PBE run on wurtzite boron nitride(10-10), film thickness 6.6 Å finished: E_vac − E_CBM = 1.26 eV; vs experiment: BN (cubic, F-43m): electron affinity = -0.3 eV
PBE+D3(BJ) run on monoclinic W2Mo2S7Se (Pm), 2D slab, 1 ML (remark: doubtful) finished: E_vac − E_CBM = 3.85 eV
PBE+D3 run on rutile-type magnesium hydride(001), film thickness 12.0 Å finished: E_vac − E_CBM = 1.88 eV
LDA run on HfSeS (P3m1), sheet, 2 layers finished: E_vac − E_CBM = 5.34 eV